Within rev-vdW-DF2, Ru(hfac)2(CO)2 adsorbed on Ru(0001) (hfac: hexafluoroacetylacetonate) is found to have a shortest bond from adsorbate O to surface Ru of 2.04 Å, a shortest bond from adsorbate C to surface Ru of 2.17 Å, a longest Ru-C bond length within the adsorbate of 1.87 Å, a longest C-O bond length within the adsorbate of 1.42 Å, a longest Ru-O bond length within the adsorbate of 2.19 Å and a longest C-C bond length within the adsorbate of 1.55 Å.